DFT results

Q: What does GGA-PBEsol give for Na2CdGeTe2Se2 (space group #5) (on the lattice of Ag2CdGeTe2Se2)?
A: The lowest zone-center optical phonon frequency (negative if imaginary) is 16.58 cm^-1.